Calculated properties

crystal	space group	system	functional	density of states N(E) averaged over approximately EF ± 0.4 eV [states/eV per atom]
Nb2Mo2AlC3	P63/mmc, no. 194	substitutional tungsten on the molybdenum site (W_{Mo}), doped with 25% tungsten	r²SCAN	0.443